formula  case  method  remark  result
gas-phase oxidative addition Ru(C2H5)Cp(CO) + CH4 → RuH(C2H5)(CH3)Cp(CO)  -  ωB97M-V//ωB97X-D3(BJ)  this method missed its lab check on transition metals' reaction enthalpies  298 K reaction enthalpy 63.1 kJ mol⁻¹; reaction Gibbs free energy (T = 100 °C, p = 1 bar) 116.9 kJ mol⁻¹; reaction Gibbs free energy (T = 200 °C, p = 1 bar) 131.1 kJ mol⁻¹; reaction Gibbs free energy (T = 300 °C, p = 1 bar) 145.1 kJ mol⁻¹; reaction Gibbs free energy (T = 400 °C, p = 1 bar) 158.9 kJ mol⁻¹
gas-phase reaction SiH3(OiPr) → SiH2 + iPrOH  -  CCSD(T)//PBE0-D3(BJ)  not checked against measurements  ΔH_298K for the reaction 312.7 kJ mol⁻¹
gas-phase reaction between SnCl2 and atomic H yielding SnCl and HCl by abstraction  -  ωB97M-V//ωB97X-D3(BJ)  -  298 K reaction enthalpy -35.2 kJ mol⁻¹; reaction Gibbs free energy (T = 100 °C, p = 1 bar) -43.0 kJ mol⁻¹; reaction Gibbs free energy (T = 200 °C, p = 1 bar) -44.9 kJ mol⁻¹; reaction Gibbs free energy (T = 300 °C, p = 1 bar) -46.5 kJ mol⁻¹; reaction Gibbs free energy (T = 400 °C, p = 1 bar) -48.0 kJ mol⁻¹
gas-phase reaction Ir(MeCp)(chd) + H2 → IrH(chd) + MeCpH  chd: 1,3-cyclohexadiene  ωB97M-V//PBE0-D3(BJ)  not checked against measurements  ΔH_298K for the reaction 252.6 kJ mol⁻¹; Gibbs free energy of reaction at 298 K and 1 bar 229 kJ mol⁻¹; Gibbs free energy of reaction at 500 K and 1 bar 212 kJ mol⁻¹; Gibbs free energy of reaction at 700 K and 1 bar 197 kJ mol⁻¹